DFT results

formula & method & remark & φ_Bn [eV] & φ_Bp [eV] \\
\hline
BeTe(110) contacted by Zr6FeAl2 & r2SCAN with HSE06 band edges & this method failed its lab check & 1.42 & 0.99 \\
fcc Al(100) deposited on monoclinic La2Si2O7(100) & r2SCAN+rVV10 with HSE06 band edges & this method failed a lab check: a barrier's change between two metals on one substrate & 4.32 & 2.63 \\